Calculated properties

* K2NaH2F in No. 8: r²SCAN unit-cell edge length a 19.38 Å, b 3.724 Å, c 6.508 Å, D_calc 1.835 g/cm^3, nearest-neighbor distance averaged over all atoms 2.549 Å, cell angle beta (conventional cell) 109.6 °
* CoCuPd8 in No. 65: HSE atomic volume 14 Å^3/atom
* RbZnSb in No. 194, on the lattice of KZnSb: HLE17 calculated E_gap 0.8 eV
* LaAg2SnGe in No. 107: HISS calculated E_gap 0.0 eV
* Cu4Mg2SiGeS8 in No. 6: HSE mean bond length between the Mg site and its 4 nearest neighbours 2.464 Å
* MgCaZn3O5 in Imm2: GGA-PBEsol atomic volume 13 Å^3/atom
* InAl4P5 in No. 160: GGA-PBEsol ε(0) 11
* Pb2Sn2HgSe5 in No. 8: PET-MAD-S 1.6 (machine-learned potential) formation enthalpy -0.5 eV atom⁻¹
* MoAs2 in No. 12: r²SCAN shortest Mo–X distance (X in the first shell) 2.579 Å, distance from Mo to its farthest first-shell neighbor 3.327 Å
* CuAl2 in No. 65: PET-OMat-S (machine-learned potential) formation enthalpy -0.1 eV atom⁻¹; vs experiment: CuAl2 (I4/mcm): formation enthalpy -9.75 kcal/mol (298 K)
* Ba2Ti3O8 in No. 12: r²SCAN formation enthalpy -3.3 eV atom⁻¹
* In4N2PSb in No. 156, -1% biaxial strain in the (0001) plane: GGA-PBEsol (remark: doubtful) elastic strain energy 1.521 meV per atom
* BaSrAuGa in No. 160, on the lattice of BaSrIrGa: GGA-PBEsol (remark: doubtful) c-axis Drude plasma frequency 1.979 eV, ρ × λ parallel to the c axis 34.27 10⁻¹⁶ Ω m²
* B8As7P in No. 156: r²SCAN hole eff. mass (directional harmonic avg.) 0.288 m₀, Γ-point frequency of the computational cell's topmost phonon branch 748.7 cm^-1, formation energy referenced to the P63mc phases of BP and BAs 5.442 meV per atom
* NiS2 in No. 205, on the lattice of AgS2: r2SCAN+SOC net magnetic moment μ 0.7 μB per atom
* Cd3Al2GaSb3Te3 in No. 8: PET-MAD-S 1.6 (machine-learned potential) formation enthalpy -0.4 eV atom⁻¹